Calculated properties

Calculations on a surface Ru atom (bonded to 6 Al and 4 Ru, and to W and Cl of the adsorbate; 0.2 Å above the adsorbate-free surface's top heavy atom; one of 2 alike) beside reacted WCl5 (split into Cl3W (on Al and Ru) and 2 × Cl (on Al and Ru)) on bare, unpassivated (110) RuAl (coverage 1.00 per nm²) with r2SCAN ΔSCF on r2SCAN+rVV10 geometries (remark: its lab check passed, but had no case like this; other products may be lower) yield a ruthenium 3d5/2 core-electron binding energy shift (ΔCEBE) from the same level in the substrate of 0.82 eV, an initial-state part of BE(Ru 3d5/2) − BE(substrate Ru 3d5/2) of 0.75 eV and a final-state component of the Ru 3d5/2 CLS (referenced to the substrate line) of 0.07 eV.
Calculations on an O atom (bonded to 2 Ga and 1 Zn; 2.65 Å from the defect) at interstitial H (charge -1; as H on metal; nearest metals Zn at 1.7 Å, Zn at 1.8 Å, Ga at 3.0 Å, Ga at 3.0 Å and Zn at 3.2 Å) in amorphous InGaZnO4 with HSE06 on r2SCAN geometries (remark: such values missed their lab check; a learned potential made the glass; usually not the lowest form at this charge) yield a ¹⁷O quadrupole coupling constant (C_Q) of 4.98 MHz.
With PBEsol, we obtain for a rutile cell of 12 TiO2 formula units with 4 Ti replaced with Al and 2 O atoms removed (one quasi-random cell, stress-free, space group Pm, the ideal rutile cell's axes a ≤ b) (remark: not checked against measurements; undoped rutile TiO2 comes out much too soft; includes local shifts around the defects) a site-averaged Ti polar displacement δa of 0.019 Å, a site-averaged Ti polar displacement δb of 0.019 Å, an average Ti polar off-centering along c of 0.045 Å and an ionic polarisation using formal charges of 4.8 μC cm⁻².
With r2SCAN + Landauer transport, we obtain for the Σ3 (111)[1-10] symmetric tilt grain boundary in rock-salt ZrN (remark: this method missed its lab check on pure metals' clean boundaries; may not be converged) a resistance-area product of 0.688 fΩ m², a mean electron reflection probability of 44.5 % and a ballistic Landauer conductance per unit area of 0.6472 ×10¹⁵ S/m².
Calculations on the gas-phase dissociation Zr(iPr)Cl3 → Zr(iPr)Cl2 + Cl with ωB97M-V//ωB97X-D3(BJ) (remark: not checked against measurements) yield a bond dissociation energy D_0 of 5.03 eV.
Calculations on aqueous [Co(CH3S)(H2O)5]⁺ (octahedral, quartet, ligand bound by 1 thiol S; ligand, in any protonation state: methanethiolate) with B3LYP-D4/C-PCM with no outer waters yield a bond distance d(O–H) for the H with the most positive atomic charge of 0.970 Å, a zero-point energy correction of 419.7 kJ/mol and a ligancy of Co of 6.
With a collision-limit estimate on ωB97M(2)//PBE0-D3(BJ), we obtain for the gas-phase reaction AlMe2(Me-amd) → AlMe2 + Me-amd (Me-amd: N,N'-dimethylacetamidinato) (remark: not checked against measurements) a log₁₀ of the upper-bound high-pressure-limit rate coefficient in s⁻¹ at 200 °C of -36.0, a log₁₀ of the upper-bound high-pressure-limit rate coefficient in s⁻¹ at 300 °C of -26.3 and a log₁₀ of the upper-bound high-pressure-limit rate coefficient in s⁻¹ at 400 °C of -19.4.
Calculations on the reaction O-H* + Hf(MeCp)2Me2 → O-Hf(MeCp)2Me* + CH4 (Hf(MeCp)2Me2 = dimethylbis(methylcyclopentadienyl)hafnium) at a full inhibitor layer of bis(dimethylamino)dimethylsilane (bound by SiMe2(NMe2)2 + H* → SiC4H12N* + C2H7N; 2.1 per nm²) on amorphous SiO2 surface bearing 4.1 OH groups per nm² (1.45 nm² cell) with r2SCAN+rVV10 (remark: one patch of a glass that a learned potential made; the slab has a lower form) yield a transition-state Bader charge of the reacting O atom of -1.50 e, a transition-state Bader charge of the reacting H atom of 0.52 e, a transition-state Bader charge of the reacting Hf atom of 2.18 e and a transition-state Bader charge of the reacting C atom of -0.48 e.
Calculations on an interstitial molybdenum atom (Mo_i) in Ta2N [#162] with RPBE on r2SCAN geometries (remark: not checked against measurements; a lower, disordered structure isn't counted; it pushes an atom of N off its site) yield a dissolution energy of Mo, referenced to bulk Mo of 8.08 eV.
With r2SCAN+rVV10 with HSE06 band edges, we obtain for a hydrogen atom occupying a selenium lattice site (HSe) in α-As2Se3 (on the 4e site with 2 As neighbours at a mean 2.41 Å, in the growth that favours it most, with chemical potentials relative to the elements of -0.71 eV for H and -0.23 eV for Se) (remark: not checked against measurements) a formation energy at the VBM for charge state +1 of 0.82 eV, a formation energy at the VBM for charge state 0 of 1.67 eV, a formation energy at the VBM for charge state -1 of 2.73 eV and a midgap formation energy of 1.67 eV.
With HSE06 on r2SCAN+rVV10 geometries, we obtain for Ga-doped m-Hf0.5Zr0.5O2 (P21/c), 6.25 cat% Ga, with 1.56% compensating O vacancies (clamped to the polar phase's (001) plane at +1% biaxial strain, in its own lowest orientation, one quasi-random Hf15Zr15Ga2O63 cell) (remark: not checked against measurements) a theoretical electronic band gap (counting any defect levels) of 5.33 eV.
Calculations on the gas-phase electron-impact dissociative ionization e + YCl2(SH) → YCl2⁺ + SH + 2e with B2GP-PLYP-D3(BJ)//ωB97X-D3(BJ) (remark: not checked against measurements) yield a thermochemical threshold Eth(0 K) of 10.60 eV.
Calculations on interstitial H in a stack of amorphous SiO2 between TaN(001) electrodes with 4.0 more O per nm² (1.6 Å from the electrode's outer plane at interface 1, 8.0×10¹³ per cm²) with r2SCAN (remark: one site in one model; not checked against measurements) yield a formation energy at the metal gate Fermi level, chemical potential from H2 molecules of 0.06 eV.
With rev-vdW-DF2, we obtain for acetylacetone (enol) adsorbed on W(110), with half a layer of O in threefold hollows (2×1) (coverage 0.88 per nm², intact) (remark: not checked against measurements) an adsorption energy (negative if bound) of -0.86 eV.
With rev-vdW-DF2, we obtain for CH3C(CH)NCHC adsorbed on the Si-terminated CoSi2(111) surface a shortest adsorbate-to-substrate C–Si bond distance of 1.83 Å, a shortest adsorbate-to-substrate C–Co bond distance of 1.97 Å, a shortest adsorbate-to-substrate N–Si bond distance of 1.84 Å, a maximum C-C bond length within the adsorbate of 1.50 Å and a longest C–N bond in the adsorbed species of 1.43 Å.
Calculations on the δ-Ni2Si(100) slab in which one Si atom 3.1 Å below the Ni-terminated surface is replaced by Br (axes b < a < c) with BEEF-vdW on rescaled rev-vdW-DF2 geometries (remark: the same calculation in rev-vdW-DF2 missed its lab check on pure metals; the clean slab may be magnetic) yield a Br-for-Si substitutional energy with μ(Br) = E(HBr, gas) − ½E(H2, gas) and μ(Si) = E(solid Si) per atom of 4.35 eV.
Calculations on a hafnium atom occupying a silicon lattice site (HfSi) in β-Si3N4 (in its lowest form at each charge) with HSE06 (remark: the supercell may bias an open shell's anisotropy; not checked against measurements) yield a defect level E(0/-1) − Ev, hydrostatic strain with ΔV/V₀ = -1.5% of 4.771 eV, a defect level E(0/-1) − Ev, hydrostatic strain with ΔV/V₀ = +1.5% of 4.698 eV, a Fermi level above EV at which the stable charge state changes between 0 and -1, with -2% biaxial strain in the (001) plane of 4.802 eV, a Fermi level above EV at which the stable charge state changes between 0 and -1, with +2% biaxial strain in the (001) plane of 4.719 eV, an ε(0/-1) − E_VBM for the lowest-energy orientation under [100] uniaxial stress at -1% strain of 4.714 eV and an ε(0/-1) − E_VBM for the lowest-energy orientation under [100] uniaxial stress at +1% strain of 4.695 eV.
Calculations on HfCl4 adsorbed on hydroxylated hexagonal La2O3(0001) slab with a surface OH concentration of 10.0 nm⁻² (1.20 nm² cell) with r2SCAN+rVV10 (remark: includes a rearrangement of the surface; the slab has a lower form; the surface has many forms, and lower ones may exist) yield a d(Hf_ads–O_surf), shortest of 1.97 Å, a d(Cl_ads–La_surf), shortest of 3.15 Å, a d(Cl_ads–H_surf), shortest of 2.24 Å, a maximum Hf-Cl bond elongation upon adsorption of 11 % and a Bader net charge of the adsorbate of -0.33 e.
With PBEsol on r2SCAN geometries, we obtain for the mean line of the regular Hf atoms 3 to 5.5 Å from the metal in the monoclinic HfO2(010) in a stack of monoclinic HfO2(010) between TiN(001) electrodes with 7.5 more O per nm² (remark: one small model of the interface; the frozen core made Hf's shifts 21% too large in test molecules) an RMS deviation of per-atom initial-state Hf 4f shifts from their mean of 0.21 eV.
With PBEsol, we obtain for Zr5Te4 [#87] (r2SCAN structure) a ρλ along the a axis at constant λ of 24.8 ×10⁻¹⁶ Ω m², a resistivity–mean free path product for transport along c, constant-λ approximation of 27.1 ×10⁻¹⁶ Ω m² and a ratio λ/⟨σ⟩ of mean free path to direction-averaged conductivity (constant λ) of 25.5 ×10⁻¹⁶ Ω m².
With r2SCAN+rVV10, we obtain for a free-standing (101) slab of tetragonal (P42/nmc) ZrO2 with 6 cation layers (indexed on a 3.6 × 3.6 × 5.2 Å cell, bare, doped with 2 Al for Zr and 1 O vacancy per 45 Å² cell, dopants in the second cation layer) (remark: not checked against measurements; the k-mesh can miss a band edge) an ionisation energy at the face closer to the dopants of 6.38 eV, an energy from the valence band maximum to the vacuum level at the far face of 7.14 eV, an electron affinity Eea of the film face nearer the dopant atoms of 2.78 eV, a χ (surface far from the dopants) of 3.55 eV and a theoretical electronic band gap (counting any surface states) of 3.59 eV.
With LAK on r2SCAN geometries, we obtain for a Ga atom (bonded to 5 O; to 4 O without the defect; 3.20 Å from the defect) at an O vacancy (charge +2; the missing O was bonded to 1 In and 2 Ga; nearest metals Ga at 2.3 Å, In at 2.3 Å, Ga at 2.8 Å, Ga at 3.2 Å and Ga at 3.2 Å) in non-crystalline In–Ga–Zn oxide with [In]:[Ga]:[Zn] = 1:3:2 (remark: such values missed their lab check; a learned potential made the glass) a ⁷¹Ga QCC (C_Q) of -8.9 MHz.
With harmonic transition-state theory on rev-vdW-DF2, we obtain for SiBrCH3(ads) → SiCH3(ads) + Br(ads) on Si-terminated NbSi2(10-12) (remark: this method missed its lab check on barriers; the saddle has no imaginary mode on a rigid slab; the surface itself rearranges) a log₁₀ of the forward rate constant kf (s⁻¹) at 200 °C of 12.2, a log₁₀ of the forward rate constant kf (s⁻¹) at 300 °C of 12.2, a log₁₀ of the forward rate constant kf (s⁻¹) at 400 °C of 12.3 and a base-10 logarithm of the per-site reverse rate constant in s⁻¹ at 300 °C and unit coverages of 3.9.
With PBE0-D3(BJ)//ωB97X-D3(BJ), we obtain for the gas-phase dissociation BF3(NCMe) → BF3 + MeCN (NCMe: acetonitrile) (remark: not checked against measurements) a bond dissociation energy D_0 of 0.34 eV.